Computed values

Q: What does r2SCAN meta-GGA give for LaRh$_{5}$Sb$_{2}$ (space group Immm, no. 71)?
A: The DOS at E$_{F}$ with SOC is 0.65 per eV per atom.

Q: What does r2SCAN meta-GGA give for Hf3Ti4TaN8 (space group R-3m)?
A: The DOS at E$_{F}$ with SOC is 0.39 per eV per atom and the binding energy per atom relative to free atoms (SOC included) is 6.94 eV per atom.

Task: estimate the r2SCAN meta-GGA result for HfNi$_{2}$Si$_{2}$ (space group I4/mmm, no. 139).
Answer: DOS at E$_{F}$ with SOC 0.47 per eV per atom and binding energy per atom relative to free atoms (SOC included) 5.66 eV per atom

Q: What does r2SCAN meta-GGA give for SrAu3Si2 (space group C2/m)?
A: The DOS at E$_{F}$ with SOC is 0.36 per eV per atom.